r2SCAN run on WSe3 in Im-3, -3% biaxial strain in the (001) plane finished: mass density = 8.197 g/cm^3, ⟨dNN⟩ = 2.454 Å, shortest W nearest-neighbour distance = 2.444 Å, longest W–X distance (X = first-shell neighbor) = 2.487 Å, out-of-plane strain normal to (001) = 1.177 %
r2SCAN run on orthorhombic BeZn3S2TeSe in Amm2, orthorhombic finished: mass density = 4.696 g/cm^3, ⟨dNN⟩ = 2.304 Å, lattice parameter along the a axis = 3.921 Å, cell parameter along the b axis = 7.776 Å, c-axis lattice parameter = 11.04 Å, average distance from Se to its 4 nearest neighbors = 2.424 Å
HSE06 run on CaSnC4N4S4 in C2 finished: mass density = 2.431 g/cm^3, ⟨dNN⟩ = 1.495 Å, lattice parameter along the a axis = 10.20 Å, cell parameter along the b axis = 6.452 Å, c-axis lattice parameter = 8.123 Å, β (conventional cell) = 89.95 °
r2SCAN run on rhombohedral Pb2Cd3S3Te2 in R3m, rhombohedral finished: mass density = 5.612 g/cm^3, ⟨dNN⟩ = 2.727 Å, lattice parameter along the a axis = 4.351 Å, c-axis lattice parameter = 59.71 Å, mean bond length between the Pb site and its 4 nearest neighbours = 2.999 Å